DFT results

When ZnMnO₂ [Pmc2₁, orthorhombic] is calculated with r²SCAN, the density is 5.11 g/cm³, the energy above competing phases is 17 meV/atom and the cohesive energy is 4.35 eV/atom.

We ran r²SCAN+rVV10 with HSE06 band edges on F-43m BAs(110) on Pmc21 ScAlN2(110) [wurtzite (10-10)] and found that its valence offset (film less substrate) is 2.56 eV and its conduction offset (film less substrate) is 0.105 eV.

When polar orthorhombic ZrO₂ (100) deposited on orthorhombic BiVO₄ (010) is calculated with r²SCAN+rVV10 with HSE06 band edges, the valence offset (film less substrate) is -0.384 eV and the conduction offset (film less substrate) is 1.57 eV.

When cubic LiBr (110) deposited on tetragonal Si₃Ge (112) [diamond structure (110)], fit 2 is calculated with r²SCAN+rVV10, the work of separation is 0.719 J/m², the shortest distance across is 2.56 Å and the interface dipole is -1.29 eV.

We ran r²SCAN on Na on Si(111) and found that its interface energy is 0.182 J/m².

We ran r²SCAN+rVV10 on antifluorite Na₂Te (111) deposited on cubic PbTe (111) and found that its work of separation is 0.451 J/m², its shortest distance across is 3.05 Å and its interface dipole is -0.643 eV.

When P-3m1 Sb2Te(0001) on R3m InGaZnO4(11-20) is calculated with r²SCAN+rVV10 with HSE06 band edges (remark: this method failed a lab check: a barrier's change between two metals on one substrate), the electron barrier is 0.704 eV and the hole barrier is 2.28 eV.

We ran a dielectric-dependent hybrid+SOC on a β-Al₀.₂₅In₀.₅Ga₁.₂₅O₃/β-AlGa₀.₇₅In₀.₂₅O₃ heterostructure (substrate: β-Al₀.₇₅In₀.₅Ga₀.₇₅O₃(−201)) and found that its electron barrier from the first layer into the second is 0.523 eV, its calculated first layer's gap is 4.63 eV and its calculated second layer's gap is 5.55 eV.

When Ta₂Cr₃Ge [R-3m, rhombohedral] is calculated with r²SCAN, the shear modulus is 137 GPa and the Young's modulus is 348 GPa.

We ran r²SCAN on WC-type TaN and found that its shear modulus is 258 GPa and its Young's modulus is 625 GPa. In the lab, TaN (hcp) shows a Young's modulus of 575.6 GPa.

When rhombohedral Ba₃W₂O₉ (11-23) deposited on rhombohedral LaAlO₃ (11-20) is calculated with r²SCAN+rVV10 with HSE06 band edges, the valence offset (film less substrate) is -0.754 eV and the conduction offset (film less substrate) is -1.07 eV.

We ran r²SCAN+rVV10 on tetragonal Ti₅Si₄ (001) deposited on tetragonal Sr₃SiO₅ (101) and found that its shortest distance across is 1.82 Å and its interface dipole is 1.42 eV.

When cubic CaSe (100) deposited on tetragonal AlInP₂ (100) [zincblende (110)] is calculated with r²SCAN+rVV10, the work of separation is 0.366 J/m², the shortest distance across is 2.54 Å and the interface dipole is -1.17 eV.

We ran HSE06+SOC on a Ge/Ge₀.₃₁₂₅Si₀.₆₈₇₅ heterostructure (substrate: Si₀.₃₇₅Ge₀.₆₂₅(110)) and found that its electron barrier from the first layer into the second is -0.231 eV, its hole barrier from the first layer into the second is 0.593 eV, its calculated first layer's gap is 0.602 eV and its calculated second layer's gap is 0.964 eV.

When P6/mmm LaGa2(0001) on Fm-3m LiCl(100) is calculated with r²SCAN+rVV10, the shortest distance across is 3.03 Å and the interface dipole is 1.98 eV.

When I41/amd CaCrO4(100) on P63/mmc MoTe2(0001) is calculated with r²SCAN+rVV10 with HSE06 band edges, the valence offset (film less substrate) is -3.06 eV and the conduction offset (film less substrate) is -0.710 eV.